MgP4O8 [P-1] by PBEsol+D3(BJ) (remark: doubtful) => hole effective mass (harmonic mean over directions) 1.868 m0
CdK2Cl2Br2 [I4/mmm] by PBEsol (remark: doubtful) => hole effective mass (harmonic mean over directions) 1.553 m0
Ra4SO3 [C2/m] by HISS => hole effective mass (harmonic mean over directions) 1.037 m0, excess enthalpy over a mechanical mixture of P63/mmc RaO and P63/mmc RaS 85.63 meV per atom
Sn4S7O [P1] by LDA => hole effective mass (harmonic mean over directions) 0.783 m0
AlKSe2O8 [C2/m] by r2SCAN (remark: doubtful) => hole effective mass (harmonic mean over directions) 2.401 m0
B3GaN4 [P3m1] by GFN1-xTB (tight binding) => hole effective mass (harmonic mean over directions) 2.617 m0, Hill-averaged shear modulus GH 194.9 GPa, Young's modulus E in the Hill approximation 471.6 GPa, elastic constant C11 552.7 GPa, elastic constant C12 132.5 GPa
ZrTeSe2S2 [P-1] by r2SCAN => hole effective mass (harmonic mean over directions) 0.216 m0
Sn2Ge3SSe4 [R3m] by vdW-DF2 (remark: doubtful: it relaxed to a cell whose proportions differ from the given one's by over 8%) => hole effective mass (harmonic mean over directions) 0.842 m0
PbCdMgSiPAs3 [P1] by r2SCAN => hole effective mass (harmonic mean over directions) 0.148 m0, highest phonon frequency at q = 0 for the cell used in the calculation 435.6 1/cm, excess enthalpy over a mechanical mixture of P1 Mg2PbSiPAs3 and P1 Cd2PbSiPAs3 0.865 meV per atom
Zn3Cd3MgS7 [R3m] by r2SCAN+D4 => hole effective mass (harmonic mean over directions) 0.511 m0
Zn3MgGe4As8 [P1] by r2SCAN => hole effective mass (harmonic mean over directions) 0.138 m0
Al2AgS3I [Cm] by r2SCAN (remark: doubtful) => hole effective mass (harmonic mean over directions) 1.030 m0
Sr2Ag2LiNaS4 [Cm] by optB88-vdW => hole effective mass (harmonic mean over directions) 0.574 m0
In2Al2P2AsSb [P1] by r2SCAN => hole effective mass (harmonic mean over directions) 0.200 m0, highest phonon frequency at q = 0 for the cell used in the calculation 422.0 1/cm, excess enthalpy over a mechanical mixture of I-4 In4P2AsSb and I-4 Al4P2AsSb -0.166 meV per atom
Th4N4Cl3F [Cm] by r2SCAN+SOC => hole effective mass (harmonic mean over directions) 1.042 m0
NaK2Sb [F-43m] by r2SCAN => hole effective mass (harmonic mean over directions) 0.441 m0
Zr2La2O5Te2 [I4/mmm] by r2SCAN+rVV10 => hole effective mass (harmonic mean over directions) 0.488 m0
AlIn2P2As [I-4m2] by PBEsol => hole effective mass (harmonic mean over directions) 0.158 m0, Hill-averaged shear modulus GH 33.54 GPa, Young's modulus E in the Hill approximation 86.60 GPa, elastic constant C11 122.8 GPa, elastic constant C12 32.14 GPa
GaAl5PAs5 [P3m1] by PBEsol => hole effective mass (harmonic mean over directions) 0.254 m0, Hill-averaged shear modulus GH 39.89 GPa, Young's modulus E in the Hill approximation 101.5 GPa, elastic constant C11 133.0 GPa, elastic constant C12 51.19 GPa
ZnHgSTe [I2_12_12_1] by WC (remark: doubtful: the gap is so narrow that the bands may be inverted) => hole effective mass (harmonic mean over directions) 0.071 m0
Ta2NaCsO6 [Fm-3m] by r2SCAN (remark: doubtful) => hole effective mass (harmonic mean over directions) 1.522 m0
Hg2SSe [I-42d] by AK13 (remark: doubtful: the gap is so narrow that the bands may be inverted) => hole effective mass (harmonic mean over directions) 0.094 m0
K2CdSnS3Se [Cm] by WC (remark: doubtful) => hole effective mass (harmonic mean over directions) 1.524 m0
TaCa2NO3 [Cmcm] by r2SCAN (remark: doubtful) => hole effective mass (harmonic mean over directions) 0.471 m0